{"formula": "SiO₂(101) (α-cristobalite, 4.9 single silanols/nm²)", "case": "band of the Hf-O stretch of O bonded to Hf and La (mixed with the Si-O stretch of OH bonded to Hf and Si; one mode per cell) at the reacting site after the step La-O-H* + HfCl4 → La-O-HfCl3* + HCl (earlier: LaCp3 binds at O-H and loses Cp as CpH, then H2O replaces the grafted group's Cp with OH, releasing CpH (twice)), 1.6 nm² cell", "xc": "r²SCAN+rVV10", "remark": "the product may have lower forms", "average length of the bonds undergoing the stretching vibration [Å]": 1.835, "Cartesian interatomic force constant along the bond [eV/Å²]": 32.6, "proportion of the band due to the named motion [%]": 56}
{"formula": "NH₂/NH-terminated β-Si₃N₄(0001) (6.0 NH₂ nm⁻², 6.0 NH nm⁻²)", "case": "band of the N-H stretch of hydrogen-bonded NH2 bonded to Si (one mode per cell) at the reacting site before the step N-HfCl(NH2)2* + NH3 → N-Hf(NH2)3* + HCl (earlier: HfCl4 binds at N-H and loses Cl as HCl, then NH3 replaces the grafted group's Cl with NH2, releasing HCl (twice)), 1.5 nm² cell", "xc": "rev-vdW-DF2", "average length of the bonds undergoing the stretching vibration [Å]": 1.036}
{"formula": "bare (0001)-oriented Ru", "case": "band of the C-H stretch of CH3 bonded to N (the higher in wavenumber of 2 such; 2 modes per cell) at the reacting site before the step NMe2* → NMe* + CH3* (earlier: NMe2 is adsorbed alone), 1.0 nm² cell", "xc": "PBEsol", "average length of the bonds undergoing the stretching vibration [Å]": 1.109}
{"formula": "bare (110)-oriented Mo", "case": "band of the O-C stretch of CH3 bonded to O (one mode per cell) at the reacting site before the step OMe* + H* → MeOH (earlier: MeOH dissociates at a bond to H), 1.1 nm² cell", "xc": "PBEsol", "average length of the bonds undergoing the stretching vibration [Å]": 1.435}